Computed values

An ordered monolayer of the carboxylic acid C9H18O2 (R-COOH → RCOO* + H*, R = octyl, H* on a surface anion) on adsorbate-free β-phase Ga2O3(010) (grafting density 1.46 molecules/nm², 1 per simulation cell) was studied in rev-vdW-DF2 (remark: this kind of calculation missed its lab check; such changes were mostly too negative), where its coating-induced vacuum level shift without band bending equals -1.28 eV.
A W-on-Al substitution in sapphire (aluminum(III) oxide) (μ_tot(q = 0) = 3 μB, μ_tot(q = -1) = 2 μB) was studied in DD-r²SCAN + one-dimensional multiphonon theory with HSE06 coupling (remark: a lower state was found; other routes probably dominate; such values missed their lab check badly, and real capture can be far faster), where its electron trapping cross-section at room temperature, direct multiphonon mechanism, trap charge 0 before capture equals 6.4e-18 cm².
An O atom (bonded to 1 In and 2 Ga at 1.82 to 2.08 Å) in amorphous In-Ga-O with In:Ga = 1:2 (quenched structure 3, no defects) was studied in r²SCAN with semicore states (remark: such values missed their lab check; a learned potential made the glass), where its C_Q(¹⁷O) equals 4.34 MHz.
The etch step (*N)2(*NH)Si(OH) + H2O(g) + H2O(g) → (*N)(*NH)Si(OH)2 + *NH + H2O(g) (H2O breaking the Si-N back bond (to *N), with a second H2O as the proton's relay) on β-Si3N4(0001) surface with 6.0 NH2 groups and 6.0 NH groups per nm² (supercell cross-section 1.50 nm²) was studied in r²SCAN+rVV10, where its r(Si–O) (newly formed bond, product) equals 1.63 Å and its r(N–H) (newly formed bond, product) equals 1.01 Å.
Within PBEsol on HSE06 geometries, Be on C's site in C (Fd-3m) (charge 0, spin 1, about Cs symmetry, nucleus: C with 3 C at 1.50 to 1.52 Å and 1 Be at 1.61 Å, 2.74 Å from the atom with the most spin) is found to have an isotropic HFCC for ¹³C of 3.93 MHz, an axial component b of the carbon-13 hyperfine tensor (A∥ = a + 2b) of 4.02 MHz and a ∫(ρ↑ − ρ↓) dV over the atom's Voronoi cell of 0.070 electrons.
Within DFT-HSE06, Ga on Sn's site in free-standing monolayer SnSe (puckered) (remark: a lower bound, as the guest's own compounds aren't counted; not checked against measurements) is found to have an E_f(q = 0), Sn-rich, μ_Ga = μ(solid Ga) of 0.47 eV and an E_f(q = 0), Se-rich, μ_Ga = μ(solid Ga) of -0.31 eV.
Within DFT-PBEsol, cubic nickel monoaluminide (Pm-3m, no. 221) (under (001)[100] shear, all other stress components relaxed) (remark: past the first instability in r2SCAN) is found to have a true shear stress τ at γ = 19.2% of 19.5 GPa, a true shear stress τ at γ = 21% of 20.2 GPa, a true shear stress τ at γ = 22.6% of 20.2 GPa, a true shear stress τ at γ = 24.5% of 20.1 GPa and a true shear stress τ at γ = 28% of 19.6 GPa.
the gas-phase oxidative addition Rh(EtCp) + CH3OH → RhH(CH3O)(EtCp) was studied in ωB97X-D3(BJ), where its ΔS_act at 298 K and 1 bar (triplet PES, separated reactants as reference) equals -162.9 J/(mol K) and its ZPE term in the triplet-channel enthalpy barrier referenced to infinitely separated reactants equals -9.3 kJ mol⁻¹.